DFT results

compound	case	theory	remark	result
bare TiN(100)	reaction [C5H7O2]* + Mo(NMe2)4 → NMe2* + [C5H7O2]Mo(NMe2)3* (Mo(NMe2)4 = tetrakis(dimethylamido)molybdenum) at a full inhibitor layer of acetylacetone (enol) (bound by Hacac → C5H7O2* + ½ H2; 3.4 per nm²), less one molecule per cell,, 1.78 nm² cell	rev-vdW-DF2//r2SCAN+rVV10	not checked against measurements; an unconfirmed saddle; other bonds change too	energy of the transition state with respect to the separated reactants 2.14 eV; activation energy Ea referenced to the adsorbed state 2.59 eV
amorphous In-Ga-Zn-O (In:Ga:Zn = 1:3:2)	H atom (neighbours Ga at 1.57 Å (which has 3 O); nearest O at 2.54 and 2.74 Å) at interstitial H (charge -1; as H on metal; nearest metals Ga at 1.6 Å, Ga at 2.4 Å, Zn at 2.4 Å, Ga at 2.8 Å and Zn at 2.9 Å)	DFT-r2SCAN	such values missed their lab check, which had only other elements; a learned potential made the glass; usually not the lowest form at this charge; includes a lasting rearrangement of the glass	nuclear quadrupole coupling constant C_Q of ²H 0.070 MHz; EFG asymmetry parameter η 0.05
the gas-phase dissociative electron attachment e⁻ + ReO2(OH) → ReO(OH)⁻ + O	-	B2GP-PLYP-D3(BJ)//ωB97X-D3(BJ)	not checked against measurements	Eth (thermochemical, 0 K) 5.43 eV
slab model of the orthorhombic Pca21 ZrO₂ (111) surface (free-standing, 5 cation layers)	polar axis along c, 3 H₂O adsorbed on each surface per 46 Å² cell	r2SCAN+rVV10	not checked against measurements	interlayer relaxation between cation layers 1 and 2 relative to the bulk (numbered from the positive polar surface) 1.2 %; interlayer relaxation between cation layers 2 and 3 relative to the bulk (numbered from the positive polar surface) 0.9 %; interlayer relaxation between cation layers 3 and 4 relative to the bulk (numbered from the positive polar surface) 0.6 %; interlayer relaxation between cation layers 4 and 5 relative to the bulk (numbered from the positive polar surface) 0.3 %
bare Si(100) slab with p(2×2) dimer buckling	surface Si atom (bonded to 3 Si, and to Zr of the adsorbate; 0.2 Å below the adsorbate-free surface's top heavy atom; one of 2 alike) beside reacted ZrCl4 (split into Cl2Zr (on Si) and 2 × Cl (on Si)), adsorbed at a surface density of 0.85 × 10¹⁴ per cm²	r2SCAN ΔSCF on r2SCAN+rVV10 geometries	its lab check passed, but had no case like this; other products may be lower	Si 2p3/2 XPS binding energy referred to the vacuum level of the surface before adsorption and calibrated to a single measured peak 103.92 eV; Si 2p3/2 BE shift from the substrate signal -0.32 eV; initial-state contribution to the substrate-referenced silicon 2p3/2 binding-energy shift -0.32 eV; screening component of the substrate-referenced silicon 2p3/2 binding-energy shift 0.00 eV
theta-Al₂O₃	V_{O}–V_{Al} center, charge 0, spin 1/2, on the Al site with 4 O at a mean 1.77 Å and the O site with 3 Al at a mean 1.83 Å, about Cs symmetry, nucleus: Al with 6 O at 1.85 to 2.04 Å, 1.89 Å from the atom with the most spin, mean of 2 alike	r2SCAN on HSE06 geometries	the isotropic part lacks core polarization	²⁷Al Fermi contact coupling A_iso -24.8 MHz; axial hyperfine coupling constant b of ²⁷Al with A∥ = a + 2b 1.06 MHz
Mg-doped wurtzite ZnO with Mg on 33.3% of cation sites	(0001) film, εxx = εyy = -2%, single SQS cell (Zn₃₂Mg₁₆O₄₈), single ferroelectric domain	r2SCAN+rVV10	this method missed its lab check	clamped-film piezoelectric coefficient d33,f along the film normal 4.74 pm/V
an isolated pair of neutral W and Os atoms	lowest electronic state found, classical scattering by the repulsive part of the potential, by centre-of-mass energy	scalar-relativistic ωB97M-V	not checked against measurements	σm at 100 eV 5.02 Å²; σm at 300 eV 3.49 Å²; σm at 1000 eV 2.15 Å²; σm at 3000 eV 1.28 Å²